crystal, symmetry, theory, result
orthorhombic MnFe (112) surface, "Imma, #74", r2SCAN meta-GGA, work function 4.50 eV
orthorhombic ZrMoSi, "Pnma, #62", r2SCAN meta-GGA, atomic volume 16.9 A^3/atom
Be23Si5N22, Pm, r2SCAN meta-GGA, bulk modulus B_0 227 GPa
orthorhombic CoSi₂Bi, "Immm, #71", r2SCAN+rVV10, atomic volume 19.3 A^3/atom